Simulation summary

When RbNaNiP2 [Cmcm, no. 63] is calculated with HSE06 hybrid DFT, the computed E_gap is 1.8 eV.
When Ba2HoCu4O8 [Cmmm, no. 65] is calculated with HSE06 hybrid DFT (remark: 4f levels left out), the computed E_gap is 0.0 eV.
When Tl2HgCl2F2 [I4/mmm, no. 139] is calculated with HSE06 hybrid DFT, the computed E_gap is 3.0 eV.
We ran HSE06 hybrid DFT on Cs2MoI4Cl2 [P-1, no. 2] and found that its computed E_gap is 0.3 eV.
We ran HSE06 hybrid DFT on TlBi2O4Br [P4/mmm, no. 123] and found that its computed E_gap is 2.3 eV.
We ran r2SCAN meta-GGA on Ti2Ru3Al [P4/mmm, no. 123] and found that its computed E_gap is 0.0 eV.
When NaGaGeO4 [I-4, no. 82] is calculated with HSE06 hybrid DFT, the computed E_gap is 5.2 eV.
When TiV3Al2C2 [P3m1, no. 156] is calculated with r2SCAN meta-GGA, the computed E_gap is 0.0 eV.
We ran HSE06 hybrid DFT on OsHBrCl6 [P1, no. 1] and found that its computed E_gap is 1.3 eV.
When RaCa2As2 [P-3m1, no. 164] is calculated with r²SCAN+rVV10, the computed E_gap is 1.8 eV.
We ran HSE06 hybrid DFT on TlCrGe2Cl8 [P-3, no. 147] and found that its computed E_gap is 3.1 eV.
When K3ZnF6 [P-1, no. 2] is calculated with r2SCAN meta-GGA, the computed E_gap is 0.0 eV.
We ran HSE06 hybrid DFT on K5SnSb3 [P2_1/c, no. 14] and found that its computed E_gap is 1.1 eV.
We ran GW (G₀W₀@r²SCAN) on Nb2O5 [P2_1/m, no. 11] and found that its computed E_gap is 4.4 eV. Experiment gives Nb2O5 (orthorhombic, Pbam) a band gap of 3.5 eV.
When URuAsO [P4/nmm, no. 129] is calculated with HSE06 hybrid DFT, the computed E_gap is 0.0 eV.
When AuGa5Te8 [P-42m] is calculated with HSE06 hybrid DFT, the computed E_gap is 0.9 eV.
We ran r²SCAN+rVV10 on LiBaYTe3 [Cmcm] and found that its computed E_gap is 1.2 eV.
When Co [P6/mmm, no. 191] is calculated with r2SCAN meta-GGA, the computed E_gap is 0.0 eV. As measured, Co (P63/mmc) has a band gap of 0 eV (a metal, no gap).
When PbBiS2Br [P21/m] is calculated with HSE06 hybrid DFT, the computed E_gap is 1.9 eV.
We ran HSE06 hybrid DFT on CdSb2O4 [C2/m, no. 12] and found that its computed E_gap is 3.4 eV.
We ran HSE06 hybrid DFT on Na3ReF8 [I4/mmm, no. 139] and found that its computed E_gap is 3.9 eV.
We ran r2SCAN meta-GGA on ordered Hf0.5Ti0.5Pd2 [C2/m, no. 12] and found that its computed E_gap is 0.0 eV.
When Bi2CmO4I [P4/mmm] is calculated with HSE06 hybrid DFT, the computed E_gap is 2.1 eV.
We ran r2SCAN meta-GGA on Hf2ZrZn6 [P6/mmm] and found that its computed E_gap is 0.0 eV.